formula  symmetry  case  theory  remark  isotropic ¹⁴N hyperfine coupling a [MHz]  axial ¹⁴N hyperfine coupling b (A∥ = a + 2b) [MHz]  quadrupole coupling eQVzz/h of ¹⁴N [MHz]  net spin on the atom (in its Voronoi cell) [electrons]
aluminum nitride AlN  -  Y–Zn complex (Y_Al–Zn_Al), charge +1, spin 1, about C1 symmetry, nucleus: N with 2 Al at 1.87 to 1.93 Å, 1 Zn at 1.96 Å and 1 Y at 2.18 Å, with the most spin  DD-PBE0 on HSE06 geometries  -  11.9  14.6  4.23  0.641
h-BN  P63/mmc  B on N's site, at the measured lattice, charge +1, spin 1/2, about C1 symmetry, nucleus: N with 3 B at 1.44 to 1.47 Å, 2.81 Å from the atom with the most spin  PBEsol on HSE06 geometries  the state is in doubt  7.31  2.40  -0.31  0.037